At the SOGGA level, Sc3RuGa2Zn3 (space group P-62m) shows an atomic volume of 17 Å3/atom. At the HSE level, SrCaCoMoO6 (space group P4/n) shows a net magnetization of 0.3 μB per atom. At the r²SCAN level, In6TaVO8 (space group Pmm2) ((001) in-plane biaxial strain of +0.8%) shows an E_strain of 0.399 meV/atom and an average in-plane normal stress (+ tensile, − compressive) of 0.483 GPa. According to EAM (force field), Co7Ag (space group Fmm2) ((001) in-plane biaxial strain of +3%) has an E_strain of 14.79 meV/atom and an average in-plane normal stress (+ tensile, − compressive) of 6.304 GPa.